Calculated properties

compound & symmetry & case & method & heat of solution of Si on Mg's site [eV] & heat of solution of Si on Mg's site at saturation [eV] & change of volume by one atom of Si on Mg's site [Å³] & binding energy of Si on Mg's site with a vacancy [eV] \\
\hline
AlB2-type MgB2 & #191 & Si at infinite dilution & r²SCAN & 1.66 & 1.84 & -4.5 & 0.08 \\